Within PET-OMAD-S (machine-learned potential), Au substituting for Cu in Y2ScNiCu2Al3 [Amm2] (1 in 8) (remark: doubtful: it relaxed to a cell whose proportions differ from the given one's by over 8%) is found to have a substitutional energy of -1.13 eV.